Simulation summary

tetragonal TiNi₅P (P4/mmm, tetragonal)
functional: r²SCAN
mean atomic volume: 11.6 A^3/atom

2H-WS2 (P63/mmc), +2% uniaxial strain along [1-100]
functional: r²SCAN+D3(BJ)
E(ε) − E(0): 5.147 meV/atom
uniaxial tensile stress (negative in compression): 4.597 GPa

trigonal RbCu₃SSe (P3m1, trigonal)
functional: HSE
calculated energy band gap: 2.69 eV

rhombohedral LaBiScAlO₆ (R3, rhombohedral)
functional: r²SCAN
me*: 0.47 m_0

orthorhombic BSeCl (Amm2, orthorhombic)
functional: HSE06+D3
unit-cell edge length a: 3.202 Å
length of lattice vector b: 7.567 Å
lattice parameter c: 6.510 Å
theoretical density: 2.636 g/cc
average nearest-neighbor distance ⟨dNN⟩: 1.799 Å
distance from selenium to the closest atom in its first coordination shell: 1.961 Å

trigonal LiLuTe₂ (P3m1, trigonal)
functional: DD-r²SCANH
calculated minimum vertical band gap: 3.320 eV

tetragonal Pd₄PtAg₄ (I4/mmm, tetragonal)
functional: GGA-PBEsol
mean atomic volume: 15.4 A^3/atom

monoclinic Bi₂InO₄F (C2/m, monoclinic)
functional: HSE
calculated minimum vertical band gap: 3.471 eV

tetragonal CaFe₂S₄ (I4/m, tetragonal)
functional: HSE
mean atomic volume: 23.7 A^3/atom

trigonal HfZr₂C₃ (P3m1, trigonal), -1.6% (0001) biaxial strain
functional: HSE
frequency of the lowest Γ-point optical mode (negative values denote imaginary frequencies): 66.63 cm-1

tetragonal K₂ZnCl₄ (I4/mmm, tetragonal)
functional: BEEF-vdW
remark: without LO-TO splitting
top zone-centre optical mode: 208 cm-1

AgZn2InO4 (I-42m)
functional: HSE
calculated energy band gap: 1.20 eV